Calculated properties

2×1-reconstructed clean Si(001), reaction BH3(g) → BH2* + H* (dissociative adsorption; BH2 goes to the Sb atom and H to the Si atom) at the two atoms of one dimer (bare Si and bare Sb), A = 2.36 nm² per surface cell
functional: HSE06-D3(BJ)//r²SCAN+rVV10
remark: r2SCAN+rVV10 missed its lab check on barriers; a higher saddle may lie on the way; other bonds change too
activation energy of the reverse reaction: 0.90 eV

Ru(0001) at a terrace loading of 6.0 Cl/nm², etch step *RuOCl + *Cl → RuOCl2(g) (the Ru is an adatom, and takes Cl from the terrace), surface area of 1.01 nm² per cell
functional: rev-vdW-DF2//r²SCAN+rVV10
remark: not checked against measurements; a higher saddle may lie on the way; the saddle may be that of another motion
E_TS − E_products(ads): 0.30 eV

H-covered Si(001)-(2×1) with unrebonded SB step edges, apart from the reacting sites, reaction CH3* + H* → CH4(g) (recombinative desorption) at two neighbouring atoms of a step's edge (Si-CH3 and Ge-H), A = 4.73 nm² per surface cell
functional: r²SCAN+rVV10
remark: this method missed its lab check on barriers; a spin crossing wasn't calculated; a state with two lone dangling bonds may have a lower, spin-polarized form; its electronic state is in doubt
barrier for the back reaction of the adsorbed products: 1.16 eV

regular In-O bond near the amorphous Al2O3/bixbyite In2O3(001) interface, 0.3 Å into the amorphous Al2O3 from interface 1, total charge 0, reaction: In-O + H2 → In-H + H-O
functional: r²SCAN+rVV10
remark: one path at one site in one model; the bonds that change differ from those named; the products have a lower arrangement; not checked against measurements
reverse reaction barrier: 0.65 eV
energy of reaction (final minus initial state): -0.42 eV

LaF3 (0001), ligand transfer F* + Sn(acac)2 → acac* + SnF(acac), which hands acac to a top La atom (originally bonded to 9 F), surface area of 1.33 nm² per cell
functional: rev-vdW-DF2//r²SCAN+rVV10
remark: r2SCAN+rVV10 missed its lab check on barriers; a higher saddle may lie on the way; a lower path may exist; the saddle covers only a later part of the step; the saddle covers only part of the step
E_TS − E_products(ads): 0.26 eV

α-cristobalite SiO2(101) with 4.9 single silanols per nm², reaction O-Hf(NEtMe)3* + N2H4 → O-Hf(NEtMe)2(NHNH2)* + HNEtMe (co-reactant's ligand exchange; following O-H* + Hf(NEtMe)4 → O-Hf(NEtMe)3* + HNEtMe; the grafted Hf is bonded to one O and one OH of the surface), 1.63 nm² cell
functional: HSE06-D3(BJ)//r²SCAN+rVV10
remark: r2SCAN+rVV10 missed its lab check on barriers; a barrierless path may exist; a higher saddle may lie on the way; a lower path may exist; other bonds change too
barrier for the back reaction of the adsorbed products: 1.45 eV

N DB with two Si back bonds and one Ga back bond near the Si3N4/GaN interfaces on the polar faces, 1.3 Å into the amorphous Si3N4 from interface 1, the Ga face, (0001), of GaN against Si3N4, total charge 0, reaction: N-H + H′2 → N-H′ + HH′
functional: DFT-HSE06
remark: one path at one site in one model; an end point may not be fully relaxed; more than one step, with one saddle converged; the path dips below its end; not checked against measurements
reverse reaction barrier: 1.23 eV

Ti(0001) with 5.1 Cl per nm² on its terrace, etch step *TiCl2 + *Cl → TiCl3(g) (the Ti is an adatom, and takes Cl from the terrace), 1.19 nm² cell
functional: r²SCAN+rVV10
remark: not checked against measurements; a higher saddle may lie on the way; r2SCAN+rVV10's magnetism here may be an artefact; the product is barely a minimum
E_TS − E_products(ads): 0.01 eV